According to rev-vdW-DF2, an interstitial F atom beneath the C54-TiSi2(111) surface with Si termination (axes a < b < c, the most weakly bound atom of an adsorbed layer of 4.4 F atoms/nm² (3 per cell), with the others left on the surface, most stable site up to 2.15 Å deep) (remark: this method missed its lab check on pure metals; the clean surface is partly reconstructed; reference state: metastable, as a structure with another adatom moved lies lower) has a relative energy (on-surface fluorine taken as zero) of 2.71 eV.
According to RPBE on rescaled rev-vdW-DF2 geometries, subsurface F interstitial in W(110) (3 F* per cell, areal density 5.3 nm⁻², weakest-binding one moved to its minimum-energy site in the first 2.15 Å under the surface, other F* staying adsorbed) (remark: the same calculation in rev-vdW-DF2 missed its lab check on pure metals) has a relative energy (on-surface fluorine taken as zero) of 5.30 eV.
At the rev-vdW-DF2 level, subsurface interstitial F under the Ni/Si-terminated NiSi(111) surface (axes b < a < c, the most weakly bound atom of an adsorbed layer of 5.2 F atoms/nm² (4 per cell), with the others left on the surface, most stable site 2.15 to 4.3 Å deep) (remark: this method missed its lab check on pure metals) shows a relative energy (on-surface fluorine taken as zero) of 3.57 eV.
According to RPBE on rescaled rev-vdW-DF2 geometries, subsurface F interstitial in Al(111) (F coverage of 2.0 atoms/nm², most favorable site at most 2.15 Å beneath the surface) (remark: the same calculation in rev-vdW-DF2 missed its lab check on pure metals; reference state: has an imaginary mode, so a lower structure may lie near) has a relative energy (on-surface fluorine taken as zero) of 1.82 eV.